Calculated properties

| formula | system | method | remark | result |
|---|---|---|---|---|
| P migration toward the Si-terminated (011) face of IrSi from below | axis order b < a < c, 1.3 nm⁻² of P, most stable site (depth ≤ 2.15 Å) to most stable surface site | r2SCAN+rVV10 + harmonic transition-state theory on rescaled rev-vdW-DF2 geometries and vibrations | not checked against measurements; a host atom moved far off its site; metastable, as a structure with a displaced host atom lies over 1 eV lower; a lower route may have been missed; the saddle leads to a state with a displaced host atom | rate constant at 200 °C expressed as log₁₀(k/s⁻¹) 10.4; rate constant at 300 °C expressed as log₁₀(k/s⁻¹) 10.8; rate constant at 400 °C expressed as log₁₀(k/s⁻¹) 11.2 |
| S migration toward the Si-terminated (110) face of Mo3Si from below | 1.5 S atoms/nm², from the lowest-energy site at a depth of 2.15–4.3 Å to the lowest-energy site within 2.15 Å below the surface | BEEF-vdW + harmonic transition-state theory on rescaled rev-vdW-DF2 geometries and vibrations | not checked against measurements; metastable, as a structure with a displaced host atom lies over 1 eV lower | rate constant at 200 °C expressed as log₁₀(k/s⁻¹) 3.0; rate constant at 300 °C expressed as log₁₀(k/s⁻¹) 4.7; rate constant at 400 °C expressed as log₁₀(k/s⁻¹) 5.9 |
| oxygen ingress at the Co/Si-terminated (100) face of CoSi | 10.3 O/nm² (8/cell), weakest-bound adatom, surface → subsurface (≤ 2.15 Å deep), most stable site of each, rest on the surface | r2SCAN+rVV10 + harmonic transition-state theory on rescaled rev-vdW-DF2 geometries and vibrations | not checked against measurements; the slab may have a lower magnetic state; metastable, as a structure with a displaced host atom lies lower; the highest saddle may be that of a move along the surface; the saddle leads to a state with another adatom moved | rate constant at 200 °C expressed as log₁₀(k/s⁻¹) -4.2; rate constant at 300 °C expressed as log₁₀(k/s⁻¹) -1.1; rate constant at 400 °C expressed as log₁₀(k/s⁻¹) 1.0 |
| hydrogenated amorphous silicon carbonitride (SiCN:H) with 21% H (modelled as Si46N32C26H28) | reaction Si-H + H2 → Si-H + H2 of one molecule with one Si-H bond, at one 1.49 Å bond picked as typical, with the attacked Si bonded to 1 H, 2 N and 1 C, and the leaving H to 1 Si | transition-state theory on r2SCAN+rVV10 | not checked against measurements; the glass is a bond-switching model; other bonds change too; this glass's gap and easiest reactions may be those of defects; may be several orders of magnitude too high; no tunnelling or back reaction | log₁₀ of the elementary-step rate constant in s⁻¹ once the molecule has reached the bond, at 25 °C -35.0; log₁₀ k_eff (effective rate per bond in s⁻¹, equilibrium with 1 bar gas, 25 °C) -36.1 |
| penetration of atomic nitrogen into the aluminum-terminated (100) surface of NiAl | 4.5 N/nm² (3/cell), weakest-bound adatom, surface → subsurface (≤ 2.15 Å deep), most stable site of each, rest on the surface | rev-vdW-DF2 + harmonic transition-state theory | not checked against measurements | rate constant at 200 °C expressed as log₁₀(k/s⁻¹) -5.4; rate constant at 300 °C expressed as log₁₀(k/s⁻¹) -2.2; rate constant at 400 °C expressed as log₁₀(k/s⁻¹) 0.0 |
| upward diffusion of subsurface nitrogen at the Si/Ti-terminated (0001) facet of Ti5Si3 | areal density 2.1 N atoms/nm², from the strongest binding site no more than 2.15 Å below the surface to the strongest one on it | BEEF-vdW + harmonic transition-state theory on rescaled rev-vdW-DF2 geometries and vibrations | not checked against measurements | rate constant at 200 °C expressed as log₁₀(k/s⁻¹) -9.4; rate constant at 300 °C expressed as log₁₀(k/s⁻¹) -5.5; rate constant at 400 °C expressed as log₁₀(k/s⁻¹) -2.7 |
| outward diffusion of O at the Si-terminated C49-TiSi2(021) surface | axes a < c < b, the most weakly bound atom of an adsorbed layer of 4.9 O atoms/nm² (4 per cell), with the others left on the surface, from its most stable site up to 2.37 Å deep to that on the surface | r2SCAN+rVV10 + harmonic transition-state theory on rescaled rev-vdW-DF2 geometries and vibrations | not checked against measurements; the real surface would probably be partly covered by its own adatoms | rate constant at 200 °C expressed as log₁₀(k/s⁻¹) 9.9; rate constant at 300 °C expressed as log₁₀(k/s⁻¹) 10.5; rate constant at 400 °C expressed as log₁₀(k/s⁻¹) 10.9 |
| F out-diffusion at the Al-terminated θ-CuAl2(001) surface | 9.6 F/nm² adlayer (7/cell), weakest-bound atom, 2.15–5 Å deep → subsurface ≤ 2.15 Å deep, most stable site of each range, rest on the surface | rev-vdW-DF2 + harmonic transition-state theory | not checked against measurements; the layer reconstructs the surface, and other reconstructions may be lower; a whole plane shifted sideways, so it may depend on the slab's size; the saddle leads to a state with a displaced host atom | rate constant at 200 °C expressed as log₁₀(k/s⁻¹) 8.2; rate constant at 300 °C expressed as log₁₀(k/s⁻¹) 9.0; rate constant at 400 °C expressed as log₁₀(k/s⁻¹) 9.5 |
| inward diffusion of S at the Al-terminated Al3Ti(110) surface | 1.4 S atoms/nm², from its most stable site on the surface to that 2.15 to 5 Å deep | r2SCAN+rVV10 + harmonic transition-state theory on rescaled rev-vdW-DF2 geometries and vibrations | not checked against measurements; the saddle leads to a state with a displaced host atom | rate constant at 200 °C expressed as log₁₀(k/s⁻¹) -43.3; rate constant at 300 °C expressed as log₁₀(k/s⁻¹) -33.5; rate constant at 400 °C expressed as log₁₀(k/s⁻¹) -26.7 |
| vitreous ZrO2 | reaction Zr-O + H2S → Zr-SH + H-O of one molecule with one Zr-O bond, representative scissile bond of 2.18 Å, attacked Zr center 7-fold coordinated by O, departing O 3-fold by Zr, angled 102° and 103° from that bond | transition-state theory on r2SCAN+rVV10 | not checked against measurements; a learned potential made the glass; other bonds change too; the search is unsure in glasses with a metal; the attacked bond doesn't fully break; a higher saddle may lie on the way; no tunnelling or back reaction | log₁₀ of the elementary-step rate constant in s⁻¹ once the molecule has reached the bond, at 400 °C 9.6; log₁₀ k_eff (effective rate per bond in s⁻¹, equilibrium with 1 bar gas, 400 °C) -26.8; log₁₀ of the elementary-step rate constant in s⁻¹ once the molecule has reached the bond, at 900 °C 11.1; log₁₀ k_eff (effective rate per bond in s⁻¹, equilibrium with 1 bar gas, 900 °C) -13.6 |
| inward diffusion of H at the ferromagnetic Ni(111) surface | the most weakly bound atom of an adsorbed layer of 14.7 H atoms/nm² (7 per cell), with the others left on the surface, from its most stable site up to 2.15 Å deep to that 2.15 to 4.3 Å deep, no tunneling | BEEF-vdW + harmonic transition-state theory on rescaled rev-vdW-DF2 geometries and vibrations | not checked against measurements | rate constant at 200 °C expressed as log₁₀(k/s⁻¹) 6.9; rate constant at 300 °C expressed as log₁₀(k/s⁻¹) 8.0; rate constant at 400 °C expressed as log₁₀(k/s⁻¹) 8.7 |
| vitreous Al3O3N | reaction Al-O + NH3 → Al-NH2 + H-O of one molecule with one Al-O bond, O bound to 3 Al is displaced from Al with 3 O and 1 N ligands, at a single representative 1.77 Å bond forming Al–O–Al angles of 112° and 114° | transition-state theory on r2SCAN+rVV10 | not checked against measurements; a learned potential made the glass; other bonds change too; may be several orders of magnitude too high; the search is unsure in glasses with a metal; includes the molecule's move from another atom, where it may react more easily; the attacked bond doesn't fully break; a higher saddle may lie on the way; no tunnelling or back reaction | log₁₀ of the elementary-step rate constant in s⁻¹ once the molecule has reached the bond, at 25 °C -28.0 |